Q: What does PET-OMat-S+D3(BJ) (machine-learned potential) give for Li6AsSb (space group P-6m2)?
A: The shear modulus (Hill average) is 32.08 GPa, the Young's modulus (Hill average) is 73.99 GPa, the elastic constant C11 is 92.87 GPa, the elastic constant C12 is 19.35 GPa, the elastic constant C13 is -2.19 GPa and the elastic constant C33 is 104.7 GPa.

Task: estimate the PET-OMat-S (machine-learned potential) result for Be2SnSiPAs3 (space group P1).
Answer: volume 20 Å³/atom

Task: estimate the DFT (PBEsol) result for Nb4Ru4CN3 (space group Amm2).
Answer: density of states within about 0.4 eV of the Fermi level 0.668 states/eV per atom and energy relative to the I4mm order -3.369 meV/atom

Q: What does vdW-DF3-opt2 give for Y5NiS4 (space group I4/m)?
A: The density of states within about 0.2 eV of the Fermi level is 0.628 states/eV per atom.

Q: What does hybrid DFT (HSE06) give for CaPdAl2Ge (space group I4mm)?
A: The formation energy is -0.8 eV/atom.

Q: What does PET-OMat-S (machine-learned potential) give for Hf2TaGe2 (space group P4/mbm)?
A: The elastic constant C44 is 103.1 GPa, the Poisson's ratio (Hill average) is 0.263, the longitudinal speed of sound in a polycrystal is 4.640 km/s, the transverse speed of sound in a polycrystal is 2.632 km/s and the elastic Debye temperature is 331.7 K.

Q: What does AM05 give for CMn2 (space group C2/m) (spins up-down-up-down)?
A: The density of states within about 0.4 eV of the Fermi level is 1.173 states/eV per atom and the largest spin moment on one atom is 1.378 μB.

Q: What does DFT-LDA give for FeSiAl (space group I4mm)?
A: The orbital moment of the most magnetic element is 0.017 μB.